r²SCAN run on CuZr6N4 (Cmcm) finished: Drude plasma energy ħΩ_p = 2.88 eV, RMS Fermi velocity = 3.72 ×10⁵ m/s, figure of merit ρ0λ = 23.8 ×10⁻¹⁶ Ω m², minimum plasma energy ħω_p = 2.69 eV, max. plasma freq. = 3.02 eV, ρλ product along the best axis = 23.0 ×10⁻¹⁶ Ω m²